DFT results

According to r2SCAN+D3(BJ)-ATM, CsRb2TlCl4 (I4/mmm) (remark: doubtful: the cell and its end members may not have kept one structure) has an enthalpy of mixing ΔH_mix from the I4/mmm end members Rb3TlCl4 and Cs3TlCl4 of 5.590 meV/atom.